At the HSE06-D3(BJ)//r2SCAN+rVV10 level, the reaction PH3(g) → PH2* + H* (dissociative adsorption; PH2 goes to the Al atom and H to the N atom) at two bonded surface atoms (bare Al and bare N) on AlN(10-10) (clean surface) (computational cell spanning 1.23 nm^2) (remark: r2SCAN+rVV10 missed its lab check on barriers) shows a reaction barrier with respect to the adsorbed initial state of 0.87 eV, a ΔE_TS (vs. separated reactants) of -0.41 eV and a reverse barrier of 2.26 eV.
According to r2SCAN+rVV10, the reaction Si-H* + ZnEt2 → Si-ZnEt* + C2H6 (ligand exchange on a hydrogen-ended surface) on 4H-SiC(0001), with one H on each top Si atom (0.98 nm² cell) (remark: not checked against measurements; on the hexagonally stacked one of this polytype's two terraces) has a reaction barrier with respect to the adsorbed initial state of 1.64 eV, a ΔE_TS (vs. separated reactants) of 1.25 eV, an activation barrier for the reverse reaction, starting from the adsorbed products of 2.30 eV and an overall barrier E_b (biggest climb from any state to a downstream state, up to and including desorption) of 1.64 eV.
According to RPBE//r2SCAN+rVV10, the ligand transfer O* + TaF5 → O-TaF4* + F*, which hands F to a top Zn atom (originally bonded to 3 O) on bare (10-10) face of hexagonal wurtzite ZnO (in-plane supercell area: 1.34 nm2) (remark: not checked against measurements; a higher saddle may lie on the way; the saddle may be that of another motion) has an energy barrier from the adsorbed state of 0.66 eV, a ΔE_TS (relative to the separated reactants) of -0.53 eV and a reverse barrier of 0.00 eV.
According to rev-vdW-DF2//r2SCAN+rVV10, the reaction BCl3 → BCl2* + Cl* (dissociative adsorption) on bare monoclinic HfO2(-111) (computational cell spanning 1.31 nm^2) (remark: r2SCAN+rVV10 missed its lab check on barriers) has a reaction barrier with respect to the adsorbed initial state of 0.16 eV, a ΔE_TS (vs. separated reactants) of -2.47 eV and a reverse barrier of 0.07 eV.
At the HSE06-D3(BJ)//r2SCAN+rVV10 with a CCSD(T) cluster correction level, the etch step (*O)SiF3 + H2O(g) → *OH + SiF3(OH)(g) (H2O breaking the last Si-O back bond; once the site has reacted with 2 HF) on α-cristobalite SiO2(101) with 4.9 NH2 per nm² (lateral cell size: 1.63 nm²) (remark: r2SCAN+rVV10 missed its lab check on barriers; the surface is metastable, as it has a lower form) shows an activation energy E_a with respect to the adsorbed reactant state of 1.41 eV, a ΔE_TS vs. isolated reactants of 0.95 eV, an E_a,rev (from adsorbed products) of 1.18 eV and a max(E_later − E_earlier) over all pairs of states on the reaction pathway, desorption included of 1.41 eV.
At the r2SCAN+rVV10 level, the ligand transfer F* + Ga(NMe2)3 → NMe2* + GaF(NMe2)2, which hands NMe2 to the added Al atom (originally bonded to 5 F) on α-AlF3 (01-12) surface with one additional AlF3 unit on it (in-plane supercell area: 1.92 nm2) (remark: this method missed its lab check on barriers; a higher saddle may lie on the way; the saddle may be that of another motion) shows an energy barrier from the adsorbed state of 1.53 eV, a ΔE_TS (relative to the separated reactants) of -0.79 eV and a reverse activation barrier relative to the adsorbed products of 1.49 eV.
At the rev-vdW-DF2//r2SCAN+rVV10 level, the ligand transfer F* + Si(CH3)4 → CH3* + SiF(CH3)3, which hands CH3 to the added Zr atom (originally bonded to 6 F) on β-ZrF4(100) slab with one ZrF4 unit added (in-plane supercell area: 1.54 nm2) (remark: r2SCAN+rVV10 missed its lab check on barriers; a lower path may exist) shows an energy barrier from the adsorbed state of 1.47 eV, a ΔE_TS (relative to the separated reactants) of 1.19 eV, a reverse activation barrier relative to the adsorbed products of 1.13 eV and a largest cumulative energy rise from any state to a later one on the reaction and desorption pathway of 1.47 eV.
According to rev-vdW-DF2//r2SCAN+rVV10, the reaction N-Zr(NEtMe)3* + N2H4 → N-Zr(NEtMe)2(NHNH2)* + HNEtMe (co-reactant's ligand exchange; following N-H* + Zr(NEtMe)4 → N-Zr(NEtMe)3* + HNEtMe; the grafted Zr is bonded to one NH and one NH2 of the surface) on β-Si3N4(0001) with 6.0 NH2 and 6.0 NH per nm² (1.50 nm² cell) (remark: r2SCAN+rVV10 missed its lab check on barriers) has a reaction barrier with respect to the adsorbed initial state of 1.18 eV, a ΔE_TS (vs. separated reactants) of 0.41 eV and an activation barrier for the reverse reaction, starting from the adsorbed products of 0.24 eV.
At the r2SCAN+rVV10 level, the reaction In(CH3)3(g) → In(CH3)2* + CH3* (dissociative adsorption; In(CH3)2 goes to the Sb atom and CH3 to the Ga atom) at two bonded surface atoms (bare Ga and bare Sb) on clean (110) face of GaSb (1.58 nm² simulation cell) (remark: this method missed its lab check on barriers; no saddle was found; the barrier from the intact adsorbed state is unknown) shows an activation energy from the start of the reaction path of 0.00 eV.
According to r2SCAN+rVV10, the ligand transfer F* + AlCl(CH3)2 → Cl* + AlF(CH3)2, which hands Cl to a top Ga atom (originally bonded to 3 F and 2 O) on fluorinated β-Ga2O3(010), with 11.6 F per nm² (1.37 nm² cell) (remark: this method missed its lab check on barriers; a higher saddle may lie on the way; a lower path may exist; the surface is metastable, as it has a lower form) has an energy barrier from the adsorbed state of 0.44 eV, a ΔE_TS (relative to the separated reactants) of -1.97 eV and a reverse activation barrier relative to the adsorbed products of 0.30 eV.
According to r2SCAN+rVV10, the reaction W(CO)6 → W(CO)5* + CO* (dissociative adsorption) on clean Re(0001) (1.05 nm² simulation cell) (remark: this method missed its lab check on barriers; a barrierless path may exist; a higher saddle may lie on the way; a lower path may exist; the saddle may be that of another motion) has an energy barrier measured from the adsorbed state of 0.20 eV, an energy of the transition state above the separated reactants of -3.47 eV, a reverse barrier of 0.21 eV and an overall reaction barrier, maximum energy rise from any state to a subsequent state of 3.13 eV.
According to r2SCAN on r2SCAN+rVV10 geometries, the reaction Sn-O + NH3 → Sn-NH2 + H-O of one molecule with one Sn-O bond in amorphous SnO2 (at one 2.12 Å bond picked as typical, with the attacked Sn bonded to 6 O, and the leaving O to 4 Sn at angles of 95°, 100° and 117° to the bond) (remark: barely checked against measurements; a learned potential made the glass; other bonds change too; probably about 0.2 eV too low, to judge by coupled cluster on molecules; the search is unsure in glasses with a metal; includes the molecule's move from another atom, where it may react more easily) has a transition-state energy above the molecule's lowest state beside the bond of 0.88 eV.
At the HSE06-D3(BJ)//r2SCAN+rVV10 level, the reaction SnH3* + H* → SnH2* + H2(g) (elimination from an adsorbed fragment; the group's H leaves with the other site's H) at the two atoms of one dimer (Si-SnH3 and Si-H) on otherwise H-covered Si(001)-2×1 (2.36 nm² cell) (remark: not checked against measurements) shows a reaction barrier of 2.08 eV and an overall barrier E_b (biggest climb from any state to a downstream state, up to and including desorption) of 2.08 eV.
According to RPBE//r2SCAN+rVV10, the reaction H(g) + CH3* → CH4(g) (abstraction by a radical) at a surface C atom on otherwise H-covered C(001)-2×1 (diamond) (H* on an C next to the site, 1.01 nm² cell) (remark: r2SCAN+rVV10 missed its lab check on barriers) has an energy barrier measured from the adsorbed state of 1.10 eV, an energy of the transition state above the separated reactants of 1.15 eV, an E_a,rev (from adsorbed products) of 2.43 eV and a max(E_j − E_i) over all states i and later states j of the reaction path, including the desorbed state of 1.15 eV.
At the HSE06-D3(BJ)//r2SCAN+rVV10 level, the etch step (*Ge)(*Si)(*SiH)Ge(OH) + H2O(g) + H2O(g) → (*Si)(*SiH)Ge(OH)2 + *GeH + H2O(g) (H2O breaking the Ge-Ge back bond, with a second H2O as the proton's relay) on Si0.5Ge0.5(100)-(2×1), with one H on each dimer atom (at the Ge that starts bonded to O at 1.81, Si at 2.40, Si at 2.47 and Ge at 2.45 Å, whose 2.45 Å bond breaks, 1.22 nm² cell) (remark: r2SCAN+rVV10 missed its lab check on barriers; one random arrangement of the alloy) shows an activation energy E_a with respect to the adsorbed reactant state of 2.21 eV, a ΔE_TS vs. isolated reactants of 1.30 eV and an E_a,rev (from adsorbed products) of 1.07 eV.
According to ωB97M-V//r2SCAN+rVV10, the ligand transfer F* + BI3 → I* + BFI2, which hands I to a top Al atom (originally bonded to 3 O and 3 F) on fluorinated α-Al2O3(0001) with 15.3 F/nm² (in-plane supercell area: 1.37 nm2) (remark: r2SCAN+rVV10 missed its lab check on barriers; a surface atom is also pulled from its site) has an energy barrier from the adsorbed state of 2.79 eV, a ΔE_TS (relative to the separated reactants) of 2.33 eV, a reverse activation barrier relative to the adsorbed products of 0.84 eV and a largest cumulative energy rise from any state to a later one on the reaction and desorption pathway of 2.79 eV.